Y3Pt2AuIn3 (P-62m), 197Au Mössbauer spectrum
functional: DFT (r2SCAN)
Au quadrupole splitting: 1.62 mm/s
gold electric field gradient (Vzz): 15.2 ×10²¹ V/m²
asymmetry parameter of the electric field gradient at Au: 0.00

IrSe2F (#12), 193Ir Mössbauer parameters
functional: DFT (r2SCAN)
Ir quadrupole splitting: -3.91 mm/s
iridium electric field gradient (Vzz): -23.9 ×10²¹ V/m²
asymmetry parameter of the electric field gradient at Ir: 0.62

Ba3InRuIrO9 (#186), 193Ir Mössbauer parameters
functional: DFT (r2SCAN)
Ir quadrupole splitting: 5.97 mm/s
iridium electric field gradient (Vzz): 38.7 ×10²¹ V/m²
asymmetry parameter of the electric field gradient at Ir: 0.07

V3IrPt2 (#74), 193Ir Mössbauer parameters
functional: DFT (r2SCAN)
Ir quadrupole splitting: -0.23 mm/s
iridium electric field gradient (Vzz): -1.40 ×10²¹ V/m²
asymmetry parameter of the electric field gradient at Ir: 0.57

C14H10Au2CuN6 (#14), 197Au Mössbauer parameters
functional: r2SCAN+rVV10
Au quadrupole splitting: -9.90 mm/s
gold electric field gradient (Vzz): -93.3 ×10²¹ V/m²
asymmetry parameter of the electric field gradient at Au: 0.05

IrPtZnGa (#47), 193Ir Mössbauer parameters
functional: DFT (r2SCAN)
Ir quadrupole splitting: 2.23 mm/s
iridium electric field gradient (Vzz): 13.1 ×10²¹ V/m²
asymmetry parameter of the electric field gradient at Ir: 0.80

Zr2AuAl2 (C2/m), 197Au Mössbauer spectrum
functional: DFT (r2SCAN)
Au quadrupole splitting: 1.90 mm/s
gold electric field gradient (Vzz): 17.6 ×10²¹ V/m²
asymmetry parameter of the electric field gradient at Au: 0.29

Sc2Pd3Au2 (#12), 197Au Mössbauer parameters
functional: DFT (r2SCAN)
Au quadrupole splitting: -1.13 mm/s
gold electric field gradient (Vzz): -9.52 ×10²¹ V/m²
asymmetry parameter of the electric field gradient at Au: 0.87